Computed values

diamond cubic silicon, substitutional sulfur atom adjacent to the nickel interstitial, total spin moment of 0 μB in the 0 charge state and 1 μB in the -1 charge state, with a metastable structure in the 0 charge state by HISS + one-dimensional multiphonon theory with HSE06 coupling (remark: it has rearranged away from the named sites; other routes probably dominate; such values missed their lab check badly, and real capture can be far faster) -> direct multiphonon electron capture cross-section at 300 K, charge state 0 2e-19 cm²
baddeleyite-type hafnium oxide, cobalt interstitial, total spin moment of 2 μB in the +1 charge state and 1 μB in the 0 charge state, with a metastable structure in the +1 charge state by HISS + one-dimensional multiphonon theory with HSE06 coupling (remark: near or past the s-wave limit, so it only shows fast capture; such values missed their lab check badly, and real capture can be far faster) -> direct multiphonon electron capture cross-section at 300 K, charge state +1 9.8e-14 cm²
wurtzite gallium nitride, boron replacing gallium adjacent to the gallium vacancy, total spin moment of 3 μB in the 0 charge state and 2 μB in the -1 charge state, with a metastable structure in the -1 charge state by HISS + one-dimensional multiphonon theory with HSE06 coupling (remark: the spin is unsure; from an extrapolated curve; other routes probably dominate; such values missed their lab check badly, and real capture can be far faster) -> direct multiphonon-emission cross section for valence-band hole capture at 300 K, q = -1 5.9e-19 cm²
4H-SiC (space group P63mc), Mg on Si's site, on the quasi-cubic site of Si, net spin 1 μB at charge -1 and 0 μB at charge -2 by r²SCAN + one-dimensional multiphonon theory with HSE06 coupling (remark: from an extrapolated curve; other routes probably dominate; such values missed their lab check badly, and real capture can be far faster) -> direct multiphonon-emission cross section for valence-band hole capture at 300 K, q = -2 5e-16 cm²